DFT-PBEsol run on TmZnSn2 (P4/nmm), (101) surface, 4.0 Å film finished: E_surf = 0.8 J m-2
AM05 run on GeSi4 (I-4m2), neutral missing Si atom (v_Si) (site 2 of 5), 50-atom cell, Si-rich (remark: doubtful: it includes the strain energy of another functional's geometry) finished: energy of formation = 3.7 eV
PBEsol+DMFT run on Ti3MnFe2 (P4/mmm) finished: largest paramagnetic-state d-shell local moment at long times = 0.388 μB, largest instantaneous d-electron local moment = 1.884 μB
DFT-r2SCAN run on Ca4Mg3H14 (P31m), neutral Mg-on-Ca antisite (site 2 of 2), 63-atom cell finished: calculated largest gap near EF = 3.621 eV, calculated gap between the highest occupied and lowest unoccupied levels = 3.621 eV
HISS run on Cd2Hg2ZnSe5 (I-4m2), (100) surface, 8.5 Å film finished: calculated smallest direct gap = 1.964 eV
DFT-r2SCAN run on Ti5TaSb2 (P-4m2) finished: volume = 18 Å^3/atom
DFT-r2SCAN run on PbSnO3 (C2/m), (100) surface, 18.8 Å film finished: electron affinity χ = 4.2 eV
r2SCAN+SOC run on CsLi2Sb (Pmmn) finished: electron effective mass m* = 0.28 m_e
r2SCAN+rVV10 run on TiCuAl (P-6m2) finished: electronic density of states near the Fermi level (within about 0.2 eV) = 0.703 states/eV per atom, avg. Fermi velocity vF = 3.280 10⁵ m/s
DFT-HSE06 run on HgZnTe2 (I-42d) finished: lattice constant a = 6.358 Å, lattice constant c = 12.65 Å, mass per unit volume = 6.770 g/cm3, mean distance to the closest neighbouring atom = 2.709 Å, shortest interatomic distance = 2.667 Å
HSEsol run on Sr2CaMg3 (P4/mmm), (110) surface, 5.7 Å film finished: calculated band-gap energy = 0.0 eV
SOGGA run on V4O3F5 (Imm2), Zr dopant on a vanadium site (Zr_V) (next to 3 F and 3 O), 1 in 12 (remark: doubtful: it includes the strain energy of another functional's geometry) finished: substitution energy = -1.8 eV
DFT-r2SCAN run on SrAu4Sb (F-43m), neutral missing Sr atom (v_Sr), 24-atom cell finished: electronic density of states near the Fermi level (within about 0.4 eV) = 0.366 states/eV per atom
PET-OMAD-S+D3(BJ) (machine-learned potential) run on Al2Ga6TeS5Se2 (Cm) finished: volume = 22 Å^3/atom
DFT-r2SCAN run on Au2Al (Pnma), (001) surface, 13.3 Å film finished: work function Φ = 4.8 eV
r2SCAN+SOC run on RhPt2B (Pmmn), (100) surface, 6.9 Å film finished: work function Φ = 4.9 eV
DFT-HSE06 run on In2AlN2As (Imm2), (100) surface, 7.3 Å film finished: calculated smallest direct gap = 1.700 eV
r2SCAN+D3(BJ)-ATM run on Ca4InSb (P4/mmm), Sn substituting for Sb, 1 in 4 finished: substitution energy = 1.2 eV
DFT-r2SCAN run on PdZn3 (I4/mmm) finished: electronic density of states near the Fermi level (within about 0.4 eV) = 0.222 states/eV per atom
r2SCAN+rVV10 run on sillimanite (Al2SiO5) (Pnma), C dopant on an O site (C_O) (next to 1 Al and 1 Si), 1 in 20 finished: net spin magnetisation per cell = 2 μB, max. atomic spin moment ms = 0.827 μB
DFT-r2SCAN run on hexagonal LaBr3, Se dopant on a Br site (Se_Br), 1 in 18 finished: lattice constant a = 8.094 Å, lattice constant c = 4.510 Å, mean distance between the dopant and its 11 nearest neighbours = 3.469 Å, volume change per atom = 0.403 %
DFT-r2SCAN run on FeNi7 (P4/mmm), neutral Ni-on-Fe antisite, 32-atom cell finished: electronic density of states near the Fermi level (within about 0.4 eV) = 1.012 states/eV per atom, degree of spin polarisation around EF = -71.87 %, net spin magnetisation per cell = 29.73 μB, max. atomic spin moment ms = 3.153 μB
DFT-r2SCAN run on La3Si2CO9F3 (Amm2) finished: electron effective mass m* = 0.73 m_e
rev-vdW-DF2 run on YScAg4 (Cmmm), (100) surface, 5.1 Å film finished: work function Φ = 3.7 eV